DFT results

When La3Pd2Zn2Si4 (Immm, orthorhombic) is calculated with r²SCAN, the elastic stiffness C44 is 51.6 GPa, the elastic stiffness C55 is 45.4 GPa and the elastic stiffness C66 is 46.4 GPa.
We ran r²SCAN on Cu2ZnAlSe4 (I-42m, tetragonal) and found that its elastic stiffness C11 is 87.9 GPa, its elastic stiffness C12 is 61.5 GPa, its elastic stiffness C13 is 59.9 GPa, its elastic stiffness C33 is 94.1 GPa, its elastic stiffness C44 is 35.3 GPa and its elastic stiffness C66 is 26.9 GPa.